Calculated properties

HSE06@PBE predicts that a sheet of WMoS4 has a computed bandgap energy of 2.39 eV.